| Compound | System | Functional | Remark | I 3d5/2 BE shift, initial-state part (adsorbate-free surface WF added, reference: I bonded to Hf in gas-phase HfI$_4$) [eV] |
|---|---|---|---|---|
| Ru(0001) surface with a monolayer of hydrogen adsorbed at fcc hollow sites | I atom (in a molecule with no bond to the surface; bonded to Hf; one of 4 alike) of intact adsorbed HfI4, coverage = 0.99/nm2 | r2SCAN ΔSCF on r2SCAN+rVV10 geometries | not checked against measurements | 0.11 |